Calculated properties

[DFT (PBE)] Ga₉Ni₃Y₂ (Cmcm, orthorhombic): enthalpy of formation = -0.50 eV per atom
[DFT (r2SCAN)] Mo₂TaTi (Fm3̄m, cubic): calculated VBM–CBM gap = 0.00 eV
[DFT (PBE)] ordered Si₀.₂₅Ge₀.₇₅ (P3m1, trigonal): volume = 23.0 Å³ per atom
[DFT (PBEsol)] ZrSi2O6 (C222), -3% biaxial strain in the (100) plane: volume = 16.6 Å³ per atom
[MEAM (force field)] CuCo (P6̄m2, hexagonal), +1.6% uniaxial deformation along [112̄0]: strain energy Es = 1.670 meV/atom, applied uniaxial stress (σ > 0 for tension) = 2.824 GPa
[DFT (r2SCAN)] WSnYbO₆ (P4mm, tetragonal) (remark: doubtful): density of electronic states g(E) within roughly 0.2 eV on either side of the Fermi level = 0.048 states/eV per atom
[DFT (PBE)] GaAgCs₂Cl₆ (P3̄m1, trigonal), +0.8% uniaxial deformation along [0001]: conduction-band effective mass = 0.73 m_e
[SevenNet-l3i5 (machine-learned potential)] TiZrHf₂O₈ (P2, monoclinic), -0.8% uniaxial deformation along [001]: strain energy Es = 0.246 meV/atom, applied uniaxial stress (σ > 0 for tension) = -0.713 GPa
[PBE+D3(BJ)] Na₂Cs₂OBr₂ (I4/mmm, tetragonal) (remark: doubtful): directional harmonic mean hole mass ⟨1/mh*⟩⁻¹ = 1.088 m_e
[PET-MAD-S 1.6 (machine-learned potential)] Hf₂CaSrO₆ (P4/mmm, tetragonal), P = 8 GPa: volume = 13.2 Å³ per atom
[PW91] zinc-blende BP (F4̄3m, cubic): calculated VBM–CBM gap = 1.28 eV; vs experiment: band gap = 2.1 eV (indirect)
[PET-OMAD-S (machine-learned potential)] Mg₃CdS₂Se₂ (Cmm2, orthorhombic): volume = 24.8 Å³ per atom